DFT results

Calculations on the reaction O-Nb(OEt)4* + H2O → O-Nb(OH)(OEt)3* + EtOH (co-reactant's ligand exchange; following O-H* + Nb(OEt)5 → O-Nb(OEt)4* + EtOH; the grafted Nb is bonded to one O and one OH of the surface) on α-cristobalite SiO2(101) surface with 4.9 single silanol groups/nm² (periodic cell with a 1.63 nm² cross section) with rev-vdW-DF2//r2SCAN+rVV10 (remark: r2SCAN+rVV10 missed its lab check on barriers; the path ends above the lowest product, and the step's own rise may be far lower) yield an overall E_a (max. rise from any state to a later state, incl. desorption) of 1.44 eV.

With HSE06 on r2SCAN geometries, we obtain for an In atom (bonded to 5 O; to 6 O without the defect; 2.29 Å from the defect) at an O vacancy holding one H (charge +1; as H on metal; the missing O was bonded to 3 In and 1 Ga; nearest metals Ga at 1.9 Å, In at 2.2 Å, In at 2.3 Å, In at 2.7 Å and Zn at 3.0 Å) in In-Ga-Zn oxide (amorphous, 3:1:2 metal atomic ratio) (remark: such values missed their lab check, which had only other elements; a learned potential made the glass) a nuclear quadrupole interaction constant C_Q(¹¹⁵In) of 96 MHz.